Computed values

The reaction P-O + CH3OH → P-OCH3 + H-O of one molecule with one P-O bond in B/P co-doped amorphous silica (3 B and 2 P per 14 Si, Si₂₈B₆P₄O₇₅ supercell) (one reaction site chosen for a low transition state: 1.56 Å bond, attacked P 4-fold coordinated by O, leaving O linked to 1 P and 1 Si at 147° from the bond) was studied in r²SCAN+rVV10 (remark: not checked against measurements; the glass is a bond-switching model), where its insertion energy of the intact molecule from the gas phase to a site beside the bond in the empty glass equals -0.65 eV.